DFT results

Calculations on cubic BN (F-43m) with Ge on 3.12% of the N sites (2.7×10²¹ cm⁻³) (periodic array of neutral dopants, at the undoped r2SCAN lattice, site symmetry 3m, no spin-orbit coupling) with TASK on r2SCAN geometries (remark: not checked against measurements; another form is close in energy, and other methods may prefer it; other states lie between the host-like edges) yield a calculated bandgap shift upon doping, measured between the host-like band edges of 0.433 eV. Calculations on P-4m2 GaAlAs2 with 6.8×10²⁰ Te atoms/cm³ occupying 3.12% of the As positions (ordered alloy phase, periodic dopants in the neutral charge state, undoped r2SCAN lattice vectors, spin-orbit effects omitted) with r²SCAN (remark: the same calculation in HSE06 missed its lab check) yield a calculated bandgap shift upon doping, measured between the host-like band edges of 0.009 eV. With TASK on r2SCAN geometries, we obtain for S-doped InN (P63mc, 1.39% of N sites substituted, 4.5×10²⁰ cm⁻³) (periodic charge-neutral doping, pristine r2SCAN lattice constants, SOC not included) (remark: the same calculation in HSE06 missed its lab check) a calculated bandgap shift upon doping, measured between the host-like band edges of 0.010 eV. Calculations on BP (space group F-43m) doped with 6.7×10²⁰ cm⁻³ O occupying 1.56% of the P sublattice (non-SOC calculation, ordered array of charge-neutral dopants, undoped r2SCAN cell parameters, dopant point group 3m) with LAK on r2SCAN geometries (remark: not checked against measurements; other states lie between the host-like edges) yield a calculated bandgap shift upon doping, measured between the host-like band edges of 0.025 eV. With r²SCAN, we obtain for InSb (space group F-43m) doped with 9.0×10²⁰ cm⁻³ Se occupying 6.25% of the Sb sublattice (neutral dopants in a periodic supercell, lattice constants fixed at the undoped r2SCAN+rVV10 values, without SOC) (remark: the same calculation in HSE06 missed its lab check; the doped cell's gap is inverted) a calculated bandgap shift upon doping, measured between the host-like band edges of -0.157 eV. Calculations on the 2H polytype of MoSe2 (P63/mmc) with oxygen replacing 6.25% of the selenium (2.0×10²¹ dopant atoms per cm³) (bulk layered material, ordered neutral dopants, lattice constants fixed at pristine r2SCAN+rVV10 values, SOC neglected) with HSE06 on r2SCAN+rVV10 geometries (remark: this method missed its lab check; other states lie between the host-like edges) yield a calculated bandgap shift upon doping, measured between the host-like band edges of -0.029 eV. Calculations on Zn2SnO4 (P4122) doped to 1.5×10²¹ cm⁻³ with Al on the Zn sublattice (6.25% of sites) (ordered neutral dopants, site CN = 6 (O neighbors), undoped-host lattice (r2SCAN), site sym. 2, w/o SOC) with HSE06 on r2SCAN geometries (remark: this method missed its lab check) yield a calculated bandgap shift upon doping, measured between the host-like band edges of -0.172 eV. With LAK on r2SCAN geometries, we obtain for La-substituted InGaZnO4 (R3m, 11.1% of the Ga sublattice, 1.4×10²¹ cm⁻³) (crystal with separate Ga and Zn layers, neutral dopants in a periodic supercell, undoped r2SCAN lattice parameters, without SOC) (remark: the same calculation in HSE06 missed its lab check) a calculated bandgap shift upon doping, measured between the host-like band edges of 0.134 eV. With HSE06 on r2SCAN geometries, we obtain for heavily oxygen-doped 3C-SiC (F-43m, doping concentration 1.5×10²¹ cm⁻³, 3.12% C-site substitution) (non-SOC calculation, ordered array of charge-neutral dopants, undoped r2SCAN cell parameters, dopant point group 3m) (remark: this method missed its lab check; another form is close in energy, and other methods may prefer it) a calculated bandgap shift upon doping, measured between the host-like band edges of -0.050 eV. Calculations on InSb (space group F-43m) doped with 9.0×10²⁰ cm⁻³ Zn occupying 6.25% of the In sublattice (neutral dopants in a periodic supercell, lattice constants fixed at the undoped r2SCAN+rVV10 values, without SOC) with HSE06 on r2SCAN geometries (remark: this method missed its lab check) yield a calculated bandgap shift upon doping, measured between the host-like band edges of -0.014 eV. With TASK on r2SCAN geometries, we obtain for α-Ga2O3 (R-3c) with Zr on 6.25% of the Ga sites (2.6×10²¹ cm⁻³) (periodic array of neutral dopants, at the undoped r2SCAN lattice, no spin-orbit coupling) (remark: the same calculation in HSE06 missed its lab check; dopant states pin the Fermi level, so the carrier count is an estimate) a calculated bandgap shift upon doping, measured between the host-like band edges of 0.239 eV. Calculations on 2H-WSe2 (space group P63/mmc) with P replacing 2.08% of the Se atoms (6.7×10²⁰ cm⁻³) (bulk layered material, ordered neutral dopants, lattice constants fixed at pristine r2SCAN+rVV10 values, SOC neglected) with r2SCAN on r2SCAN+rVV10 geometries (remark: the same calculation in HSE06 missed its lab check) yield a calculated bandgap shift upon doping, measured between the host-like band edges of -0.084 eV.